DFT results

- RuW₃P₄ (No. 6): DFT (r2SCAN) ΔEf -0.39 eV atom⁻¹